First-principles data

| crystal | space group | system | theory | remark | defect formation enthalpy ΔH<sub>f</sub> [eV] |
|---|---|---|---|---|---|
| B<sub>3</sub>P<sub>2</sub>As | #119 | neutral point defect V<sub>B</sub> (next to 4 P), 30-atom supercell, referenced to the pure elements | LDA | doubtful: it includes the strain energy of another functional's geometry | 3.99 |
| willemite-II Si<sub>3</sub>N<sub>4</sub> | - | neutral point defect V<sub>N</sub>, Si-rich limit, 28-atom supercell | PBE+D2 | - | 3.52 |